First-principles data

r2SCAN run on Ge4Si11C [No. 8], C_{Si}^0 (site 11 of 11), periodic cell with 32 atoms finished: DOS near EF (about ±0.4 eV) = 0.045 states/eV per atom
r2SCAN run on Hf6ZnGa2 intermetallic [No. 189], Ga_{Hf}^0 (4-fold site), periodic cell with 27 atoms finished: DOS near EF (about ±0.4 eV) = 0.739 states/eV per atom